Calculated properties

Within DD-RSH-CAM with spin-orbit coupling, tetragonal RhNbO4 (I4_1md) is found to have a theoretical energy band gap of 3.03 eV.
Within r2SCAN+rVV10, tetragonal Sr2ZnTaO6 (I4/m) is found to have a magnetization M of 0.10 μ_B/atom.
trigonal ZnIn4Se5 (P-3m1) was studied in r2SCAN meta-GGA, where its rigidity modulus equals 12 GPa and its Young's modulus E equals 30 GPa.
HgPt2Se3 (P-3m1) was studied in r2SCAN+rVV10, where its rigidity modulus equals 27 GPa and its Young's modulus E equals 72 GPa.
rhombohedral Ca7Sn2Bi2 (R-3m) (temperature: 900, bands: hse06) was studied in Boltzmann transport with scattering in proportion to the density of states (r2SCAN's bands fitted to HSE06's, with spin-orbit coupling), where its thermoelectric power of the undoped compound at 900 K, with relaxation time inversely proportional to the density of states equals -432 μV K⁻¹.
Within PBE0, of the electrons alone, at long wavelengths, triclinic RbHfF5 (P-1) is found to have an optical index n of 1.500 and an optical anisotropy Δn of 0.009.
Within r2SCAN+rVV10, a (0001) slab of rhombohedral Tl2O (R-3m) is found to have an IP of 5.04 eV.
tetragonal In2AsP (I-42d) was studied in r2SCAN+rVV10, where its atomic volume equals 26.8 Å³/atom.
trigonal ReIr (P-3m1) (without spin polarization) was studied in r2SCAN meta-GGA, where its crystallographic density Dx equals 21.81 g/cm3, its atomization energy per atom equals 7.48 eV atom⁻¹ and its electronic density of states at the Fermi level N(EF) equals 0.784 per eV per atom.
cubic Cs3BaBi4O12 (Im-3m) was studied in r2SCAN+rVV10, where its crystallographic density Dx equals 8.19 g/cm3, its atomization energy per atom equals 3.92 eV atom⁻¹ and its electronic density of states at the Fermi level N(EF) equals 0.065 per eV per atom.
hexagonal ScAg3In2 (P6_3/mmc) was studied in r2SCAN meta-GGA, where its width of the spectral range with hyperbolic behavior equals 0.00 eV, its CIELAB chroma equals 2, its CIELAB lightness equals 81, its red–green coordinate a* equals 0.00, its CIELAB yellow-blue coordinate b* equals 2 and its minimum principal-axis plasma energy ħω_p,min equals 4.50 eV.
Within HSE06 hybrid DFT, cubic Mg6GeO8 (Fm-3m) is found to have a ΔEf of -2.61 eV atom⁻¹.
Within Boltzmann equation in PET-OMat, on a structure that the potential relaxed and DFT didn't, cubic Cs4VSe4 (P-43n) (temperature: 300) is found to have a mode-averaged relative phonon linewidth ⟨Γ/ω⟩ (MLFF + BTE, 300 K) of 6.74 %, a wave-like tunneling fraction of κL at 300 K from the Boltzmann transport equation with a machine learning potential of 38.50 %, a fractional four-phonon scattering rate Γ4/Γ_tot of heat-carrying phonons at 300 K from the Boltzmann transport equation (BTE) using an ML interatomic potential of 14.5 % and a phonon MFP at 50% of cumulative κL at 300 K from the Boltzmann transport equation with an MLIP of 12.7 nm.
Within r2SCAN meta-GGA, a (10-12) slab of trigonal TiSi15C16 (P3m1) (remark: may be polar) is found to have a surface energy σ of 3.17 J/m2.
A (13-1) slab of monoclinic Ba2Sr3P3H (C2/m) was studied in r2SCAN meta-GGA, where its surface energy σ equals 0.58 J/m2.
Within r2SCAN meta-GGA, a (301) slab of orthorhombic MgAlSiP3 (C222) is found to have a surface energy σ of 0.87 J/m2.